* wurtzite AlN [P6₃mc], carbon substitutional on nitrogen adjacent to a beryllium substitutional on aluminum, charge -1, spin 1/2, about C3v symmetry, nucleus: Al with 4 N at 1.88 to 1.90 Å, 4.32 Å from the atom with the most spin, mean of 6 alike: PBEsol on HSE06 geometries (remark: the isotropic part lacks core polarization) ²⁷Al isotropic hyperfine coupling constant 1.43 MHz, ²⁷Al anisotropic hyperfine constant b (A∥ = a + 2b) 0.39 MHz